Calculated properties

Crystal & Case & Theory & Electron work function [eV] \\
\hline
NbSnS$_4$ & nanosheet & GGA-PBEsol & 5.7 \\